{"formula": "near-interface Si dangling bond with three O back-bonds at SiO₂/Si-strained Si₀.₇₅Ge₀.₂₅(110)", "case": "4.3 Å into the amorphous SiO2 from interface 2, total charge 0, reaction: Si-H + H2O → Si-OH + H2", "xc": "HISS", "remark": "one path at one site in one model; may include a change elsewhere in the stack; not checked against measurements", "reactant-state energy measured from the neutral passivated site and a gas-phase H₂O molecule at infinite separation [eV]": 0.49, "ETS − [E(neutral passivated site) + E(H₂O, gas)] [eV]": 1.51, "E_final − [E(isolated neutral passivated site) + E(H₂O, gas)] [eV]": -0.78}